Calculations on diffusion of the O vacancy along the (01-12) twin boundary in corundum Al2O3 (in the 0 charge state) with PBEsol (remark: not checked against measurements; not relaxed in its magnetic state) yield a point-defect segregation energy from bulk Al₂O₃ (negative if exothermic) of -0.12 eV.